DFT results

* HgRuMo [I4mm]: optB88-vdW density of states within about 0.2 eV of the Fermi level 0.787 states/eV per atom, mean Fermi velocity 3.864 10⁵ m/s
* CuPt4 [I4/mmm]: BEEF-vdW density of states within about 0.2 eV of the Fermi level 1.643 states/eV per atom
* Ni4CoMn [Pmm2], at 5 GPa: rVV10 density of states within about 0.2 eV of the Fermi level 1.494 states/eV per atom, spin polarisation near the Fermi level -21.69 %, largest spin moment on one atom 2.701 μB
* Ba2SrRuSe6 [I4/m]: LDA density of states within about 0.2 eV of the Fermi level 0.718 states/eV per atom, spin polarisation near the Fermi level -31.07 %, largest spin moment on one atom 0.556 μB
* Zr3NbCN3 [Pmm2]: r2SCAN (remark: doubtful: the k-mesh, or the interpolation on it, may be too coarse) density of states within about 0.2 eV of the Fermi level 0.328 states/eV per atom
* HfGe2 (hafnium digermanide) [P6_222]: PBEsol density of states within about 0.2 eV of the Fermi level 0.362 states/eV per atom
* SnGe [Pmma]: LAK density of states within about 0.2 eV of the Fermi level 0.043 states/eV per atom
* fluorite-type In2Au, ε_biax = -0.5% in the (110) plane: AM05 density of states within about 0.2 eV of the Fermi level 0.348 states/eV per atom, mean Fermi velocity 11.46 10⁵ m/s
* anti-CdI2-type tantalum hemicarbide: PBEsol density of states within about 0.2 eV of the Fermi level 0.237 states/eV per atom, mean Fermi velocity 4.457 10⁵ m/s, Drude plasma energy (mean over directions) 3.588 eV, Drude plasma energy (in the basal plane) 3.457 eV, Drude plasma energy (along c) 3.838 eV, resistivity times mean free path, ρλ (mean over directions) 22.70 10⁻¹⁶ Ω m²
* ZnFe2Au [P4/mmm]: WC density of states within about 0.2 eV of the Fermi level 0.746 states/eV per atom, mean Fermi velocity 2.892 10⁵ m/s, spin polarisation near the Fermi level -67.20 %, largest spin moment on one atom 2.630 μB
* Pt2KAs2 [I4/mmm], keeping the KCo2As2 lattice: LDA density of states within about 0.2 eV of the Fermi level 0.346 states/eV per atom
* NiIr2 [P-3m1], [11-20] axis strained by +2%, remaining dimensions unchanged: HSE06 density of states within about 0.2 eV of the Fermi level 0.522 states/eV per atom, spin polarisation near the Fermi level 10.87 %, largest spin moment on one atom 1.281 μB, energy relative to the unstrained cell 9.186 meV/atom, uniaxial stress, positive in tension 10.64 GPa
* Al2CuTi [P4/mmm]: r2SCAN+SOC density of states within about 0.2 eV of the Fermi level 0.436 states/eV per atom
* ZrNbCGa [P-3m1]: WC density of states within about 0.2 eV of the Fermi level 0.305 states/eV per atom
* Al2GaRuSc3Ge2 [Amm2]: LDA (VWN) density of states within about 0.2 eV of the Fermi level 0.289 states/eV per atom
* In2NaRbSi2 [P4mm]: vdW-DF2 density of states within about 0.2 eV of the Fermi level 0.293 states/eV per atom
* CaAuZn2Si [I4mm], -3.6% uniaxial strain along [100]: r2SCAN density of states within about 0.2 eV of the Fermi level 0.315 states/eV per atom, energy relative to the unstrained cell 8.928 meV/atom, uniaxial stress, positive in tension -3.729 GPa
* InZn2Sb2 [P-3m1]: HSE06 density of states within about 0.2 eV of the Fermi level 0.297 states/eV per atom, shear modulus (Hill average) 12.91 GPa, Young's modulus (Hill average) 35.29 GPa, elastic constant C11 75.95 GPa, elastic constant C12 42.35 GPa, elastic constant C13 25.42 GPa
* AuPtLaZn [R3m], keeping the MgLaPtAu lattice: BEEF-vdW density of states within about 0.2 eV of the Fermi level 0.466 states/eV per atom, mean Fermi velocity 5.883 10⁵ m/s
* MnTiTe4 [P-3m1]: r2SCAN+rVV10 density of states within about 0.2 eV of the Fermi level 0.489 states/eV per atom, spin polarisation near the Fermi level 53.44 %, largest spin moment on one atom 3.621 μB
* CdAg5Sr [I-4m2], keeping the SrAg5In lattice: r2SCAN density of states within about 0.2 eV of the Fermi level 0.386 states/eV per atom
* ZnGdPtGe2 [I-4m2]: r2SCAN density of states within about 0.2 eV of the Fermi level 0.211 states/eV per atom, spin polarisation near the Fermi level -12.63 %, largest spin moment on one atom 7.121 μB
* FePtNi [I4mm], +1.6% biaxial strain in the (110) plane: PBEsol density of states within about 0.2 eV of the Fermi level 0.787 states/eV per atom, mean Fermi velocity 4.115 10⁵ m/s, spin polarisation near the Fermi level -45.95 %, largest spin moment on one atom 2.818 μB, energy relative to the unstrained cell 5.058 meV/atom, mean in-plane stress, positive in tension 3.948 GPa
* Pb4CGe3 [P-4m2], ε_biax = -3% in the (001) plane: vdW-DF3-opt2 density of states within about 0.2 eV of the Fermi level 0.228 states/eV per atom, energy relative to the unstrained cell 9.094 meV/atom, mean in-plane stress, positive in tension -1.828 GPa